First-principles data

## Sn2OClF (Cmme, No. 67)
r2SCAN shifted to the HSE06 gap results
refractive index at long wavelengths: 2.25
electronic permittivity: 5.07
refractive index at 589 nm: 2.38
birefringence at long wavelengths: 0.032
birefringence at 589 nm: 0.074
onset of direct absorption at 1 per μm: 2.75 eV